First-principles data

formula	space group	theory	result
In₁₇PaMo₂TcO₃₆	P1	DFT-r2SCAN	D_calc 7.16 g/cm³; energy relative to competing phases 40 meV atom⁻¹; cohesive energy per atom 4.89 eV per atom
YMg3BeB15	Pm	DFT-r2SCAN	D_calc 2.95 g/cm³; energy relative to competing phases 77 meV atom⁻¹; cohesive energy per atom 5.51 eV per atom; D(EF) 0.01 per eV per atom